First-principles data

We ran r²SCAN+D3(BJ) on orthorhombic W3MoS8 (Imm2, no. 44) (-3% biaxial strain in the (010) plane, other dimensions held) and found that its ⟨dNN⟩ is 2.383 Å, its shortest center-to-vertex distance in the W coordination polyhedron is 2.379 Å and its maximum first-shell bond length around tungsten is 2.385 Å.